Computed values

[DFT (r2SCAN)] monoclinic silver lead magnesium fluoride (Ag2PbMgF6) (P2_1/c): theoretical Eg (direct) = 3.78 eV, theoretical electronic band gap Eg with SOC included = 3.46 eV
[hybrid DFT (HSE06)] orthorhombic Ba2InSbS5 (Cmc2_1): theoretical Eg (direct) = 2.48 eV, theoretical electronic band gap Eg with SOC included = 1.88 eV, theoretical minimum direct band gap with spin-orbit coupling = 2.44 eV
[hybrid DFT (HSE06)] monoclinic indium aluminum nitride (In3AlN4) (Cm): theoretical Eg (direct) = 1.41 eV, theoretical electronic band gap Eg with SOC included = 1.42 eV
[hybrid DFT (HSE06)] monoclinic potassium iron palladium oxide (KFePd3O8) (Cm): theoretical Eg (direct) = 2.01 eV
[GW (G₀W₀@r2SCAN)] rhombohedral strontium bismuth selenide (SrBi2Se4) (R-3m): theoretical Eg (direct) = 1.35 eV, quasi-particle pole strength at the valence band top = 0.76, CBM quasiparticle weight Z = 0.79, theoretical electronic band gap Eg with SOC included = 0.72 eV, theoretical minimum direct band gap with spin-orbit coupling = 0.72 eV
[hybrid DFT (HSE06)] rhombohedral ZrHSeBr (R3m): theoretical Eg (direct) = 2.72 eV, theoretical electronic band gap Eg with SOC included = 2.34 eV, theoretical minimum direct band gap with spin-orbit coupling = 2.59 eV
[hybrid DFT (HSE06)] Rb3CeBi2Se6 (C2/m): theoretical Eg (direct) = 2.64 eV
[hybrid DFT (HSE06)] Fr2AgAsBr6 (Fm-3m): theoretical Eg (direct) = 2.62 eV, theoretical electronic band gap Eg with SOC included = 1.40 eV, theoretical minimum direct band gap with spin-orbit coupling = 2.58 eV
[hybrid DFT (HSE06)] monoclinic strontium cerium tin oxide (Sr2CeSnO6) (P2_1/c): theoretical Eg (direct) = 4.28 eV, theoretical electronic band gap Eg with SOC included = 4.17 eV, theoretical minimum direct band gap with spin-orbit coupling = 4.17 eV
[hybrid DFT (HSE06)] trigonal Mg2Ga2Se4S (P-3m1): theoretical Eg (direct) = 1.63 eV, theoretical electronic band gap Eg with SOC included = 1.49 eV, theoretical minimum direct band gap with spin-orbit coupling = 1.49 eV
[hybrid DFT (HSE06)] rhombohedral rubidium potassium bismuth bromide (RbK2BiBr6) (R3): theoretical Eg (direct) = 4.58 eV, theoretical electronic band gap Eg with SOC included = 3.41 eV, theoretical minimum direct band gap with spin-orbit coupling = 3.44 eV
[hybrid DFT (HSE06)] orthorhombic K2InCl5·H2O (Pnma): theoretical Eg (direct) = 5.08 eV, theoretical electronic band gap Eg with SOC included = 5.08 eV
[hybrid DFT (HSE06)] monoclinic potassium lead sulfide (K2PbS2) (P2_1/c): theoretical Eg (direct) = 2.04 eV, theoretical electronic band gap Eg with SOC included = 1.90 eV, theoretical minimum direct band gap with spin-orbit coupling = 1.90 eV
[hybrid DFT (HSE06)] Na2TbTmSe4 (P2/m) (remark: 4f levels left out): theoretical Eg (direct) = 2.62 eV
[DFT (r2SCAN)] rhombohedral neptunium americium oxide (NpAm6O12) (R-3): theoretical Eg (direct) = 0.23 eV, theoretical electronic band gap Eg with SOC included = 0.06 eV
[hybrid DFT (HSE06)] monoclinic praseodymium magnesium platinum oxide (Pr2MgPtO6) (P2_1/c) (remark: 4f levels left out): theoretical Eg (direct) = 3.89 eV, theoretical electronic band gap Eg with SOC included = 3.79 eV, theoretical minimum direct band gap with spin-orbit coupling = 3.79 eV